monoclinic ZrO2 (P21/c), S on O's site, on the O site with 3 Zr neighbours at a mean 2.09 Å, net spin 0 μB at charge +4 and 1 μB at charge +3; DD-r²SCAN (remark: it has rearranged away from the named sites; one charge is never the lowest (negative U); a lower electronic state was found; one vibration describes it poorly; such values missed their lab check); Huang Rhys factor (charge +4, from the geometry of charge +3) 40; effective phonon energy (charge +4, along the +4/+3 configuration coordinate) 69 meV; Huang Rhys factor (charge +3, from the geometry of charge +4) 66; effective phonon energy (charge +3, along the +4/+3 configuration coordinate) 24 meV; emission width at 0 K (electron capture at charge +4) 0.46 eV
In-Ga-Zn oxide (amorphous, 5:1:3 metal atomic ratio), O atom (bonded to 1 In and 2 Zn; 3.45 Å from the defect) at an O vacancy holding one H (charge +1; as H on metal; the missing O was bonded to 1 Ga and 2 Zn; nearest metals Ga at 1.8 Å, Zn at 2.0 Å, Zn at 2.3 Å, Zn at 2.9 Å and Zn at 3.2 Å); HSE06 on r²SCAN geometries (remark: such values missed their lab check; a learned potential made the glass); quadrupole coupling C_Q of ¹⁷O -2.10 MHz
vitreous Si₄O₅N₂, reaction Si-N + H2O → Si-OH + H-N of one molecule with one Si-N bond, at one 1.75 Å bond picked for a low transition state, with the attacked Si bonded to 2 O and 2 N, and the leaving N to 3 Si at angles of 115° and 129° to the bond, in the product; r²SCAN+rVV10 (remark: a learned potential made the glass; the attacked bond doesn't fully break); Bader charge of the attacked Si 3.19 e; Bader charge of the leaving N -2.03 e; Bader charge of the molecule's O -1.44 e; Bader charge of the transferred H 0.50 e
amorphous InGaZnO₄ quenched at 270 K/ps, Zn atom (bonded to 4 O; to 5 O without the defect; 3.49 Å from the defect) at interstitial H (charge -1; as a hydroxyl; nearest metals Ga at 2.4 Å, In at 2.6 Å, In at 2.6 Å, Zn at 3.0 Å and Ga at 3.2 Å); LAK on r²SCAN geometries (remark: such values missed their lab check; a learned potential made the glass; it may ionize in a larger cell; metals trap two of the electrons, and in HSE06 such forms are almost never as stable as charge +1; includes a lasting rearrangement of the glass); quadrupole coupling C_Q of ⁶⁷Zn 35.6 MHz
aqueous-phase H₂O₂ oxidation of the Si(SiH₃)₂(OH)-SiH₃ cluster model of Si at its Si-Si bond, no further explicit waters, etchant at 1 mol/L, one-step oxidation; LC-ωPBE-D3(BJ)/SMD//B3LYP-D4 (remark: this method missed its lab check; a closed shell was kept, though an open one is lower); Gibbs energy of the transition state relative to the separated reactants (2 Si-O bonds form, Si-Si breaks, O-O breaks and H transfer, 25 °C) 180.7 kJ/mol
zinc blende Al0.75Sc0.25N with Zn on 2.08% of the cation sites and O on 2.08% of the anion sites, stress-free, one quasi-random Al35Sc12ZnN47O cell; r²SCAN+rVV10; mean Bader charge of Al 2.48 e; mean Bader charge of Sc 1.87 e; mean Bader charge of Zn 1.06 e; mean Bader charge of N -2.32 e; mean Bader charge of O -1.52 e
AlRu (No. 221), tensile axis [111], superimposed isotropic tension held at 2 GPa, remaining stresses relaxed, with the hydrostatically expanded crystal as the stress and strain reference; r²SCAN (remark: run without spin, though a magnetic state lies lower at the highest stress; past the first instability in r2SCAN); volume change (at 15% tensile strain) 6.9 %; volume change (at 17.5% tensile strain) 7.8 %; volume change (at 20% tensile strain) 8.7 %; volume change (at 22.5% tensile strain) 9.5 %
the aqueous equilibrium [CuF3(H2O)]⁻ + F⁻ ⇌ [CuF4]²⁻ + H2O; ωB97M-V/C-PCM//B3LYP-D4 with no outer waters (remark: the same calculation in ωB97M-V/SMD missed its lab check); log10 of the binding constant at 25 °C 6.2
free-standing α-Al₂O₃ in the corundum structure (R3̄c, (112̄0) slab, thickness = 6 cation layers), indexing cell 4.8 Å × 4.8 Å × 13.0 Å, H₂O uptake of 4 per 36 Å² per side; PBEsol on r²SCAN+rVV10 geometries (remark: not checked against measurements; some molecules are loosely bound and turn easily; sensitive to the arrangement of H); magnitude of the difference between its faces' vacuum levels 0.53 eV
gas-phase dissociative ionization e⁻ + InMe → In⁺ + CH3 + 2 e⁻; CCSD(T)//ωB97X-D3(BJ) (remark: not checked against measurements); thermochemical threshold energy at 0 K 7.95 eV
In-Ga-Zn oxide (amorphous, 2:1:1 metal atomic ratio), O atom (bonded to 2 Ga and 2 Zn; 3.71 Å from the defect) at interstitial H (charge -1; as H on metal; nearest metals Zn at 1.7 Å, Zn at 1.8 Å, In at 2.1 Å, In at 3.1 Å and In at 3.3 Å); r²SCAN (remark: such values missed their lab check; a learned potential made the glass; usually not the lowest form at this charge; the sign means little, as η is near 1); quadrupole coupling C_Q of ¹⁷O -2.73 MHz; field-gradient asymmetry η 0.92
monoclinic (P21/c) HfO2 with Al on 6.25% of the cation sites and F on 3.12% of the anion sites, stress-free, one quasi-random Hf30Al2O62F2 cell; r²SCAN+rVV10 (remark: not checked against measurements); mean optical permittivity 4.44